First-principles data

GaMg$_{2}$PN$_{4}$ (I-4, no. 82) was studied in hybrid DFT (HSE06), where its magnetic moment per atom equals 0.0 μ_B/atom.
PdGeSb (Pbca, no. 61) was studied in DFT (r2SCAN), where its magnetic moment per atom equals 0.0 μ_B/atom.
RuIn$_{31}$O$_{32}$ (I4mm, no. 107) was studied in DFT (r2SCAN) (remark: the magnetic order is undecided), where its magnetic moment per atom equals 0.0 μ_B/atom.
Ho3Au3Sb4 (I-43d) was studied in DFT (r2SCAN) (remark: 4f moments left out), where its magnetic moment per atom equals 0.0 μ_B/atom.
Nb$_{2}$ZrBa$_{3}$O$_{9}$ (P-3m1, no. 164) was studied in hybrid DFT (HSE06) (remark: the magnetic order is undecided), where its magnetic moment per atom equals 0.0 μ_B/atom.
Within DFT (r2SCAN), Co$_{3}$Mg$_{2}$O$_{8}$ (C2/m, no. 12) (remark: the magnetic order is undecided) is found to have a magnetic moment per atom of 0.2 μ_B/atom.
Within r²SCAN+rVV10, Pt$_{2}$AgSe$_{4}$ (Fd-3m, no. 227) is found to have a magnetic moment per atom of 0.0 μ_B/atom.
C14 Laves phase Ag$_{2}$K was studied in DFT (r2SCAN), where its magnetic moment per atom equals 0.0 μ_B/atom.
Within DFT (r2SCAN), GaHf$_{2}$Si (P2$_{1}$/m, no. 11) is found to have a magnetic moment per atom of 0.0 μ_B/atom.
Zn$_{8}$Mn (I4/mmm, no. 139) was studied in DFT (r2SCAN), where its magnetic moment per atom equals 0.0 μ_B/atom.
SnGeTe$_{2}$ (Pm, no. 6) was studied in DFT (r2SCAN), where its magnetic moment per atom equals 0.0 μ_B/atom.
Within hybrid DFT (HSE06), LiNbO3-type ZnTiO3 (R3c) is found to have a magnetic moment per atom of 0.0 μ_B/atom.
Within hybrid DFT (HSE06), Al$_{27}$Sb$_{26}$N (P1, no. 1) is found to have a magnetic moment per atom of 0.0 μ_B/atom.
Within r²SCAN+rVV10, marshite (copper monoiodide) is found to have a magnetic moment per atom of 0.0 μ_B/atom.
Within r²SCAN+rVV10, MgZr2 (R-3m) is found to have a magnetic moment per atom of 0.0 μ_B/atom.
ZrW2O8 (P-3m1) was studied in r²SCAN+rVV10, where its magnetic moment per atom equals 0.0 μ_B/atom.
Rb2CuTaSe4 (Fddd) was studied in DFT (r2SCAN), where its magnetic moment per atom equals 0.0 μ_B/atom.
Rh5Si3 (Pbam) was studied in DFT (r2SCAN), where its magnetic moment per atom equals 0.0 μ_B/atom.
Within r²SCANh, La$_{12}$Sb$_{3}$PO$_{28}$ (C2/m, no. 12) is found to have a magnetic moment per atom of 0.0 μ_B/atom.
AlTa$_{3}$C (Cmcm, no. 63) was studied in revTPSS, where its magnetic moment per atom equals 0.0 μ_B/atom.
Mn$_{4}$Zr$_{3}$Ge$_{4}$ (Immm, no. 71) was studied in DFT (r2SCAN), where its magnetic moment per atom equals 0.0 μ_B/atom.
Be32Se31I (P-43m) was studied in DFT (r2SCAN), where its magnetic moment per atom equals 0.0 μ_B/atom.
ZnMgTeS (P3m1, no. 156) was studied in hybrid DFT (HSE06), where its magnetic moment per atom equals 0.0 μ_B/atom.
Within DFT (r2SCAN), CdHg$_{2}$Se$_{3}$ (Imm2, no. 44) is found to have a magnetic moment per atom of 0.0 μ_B/atom.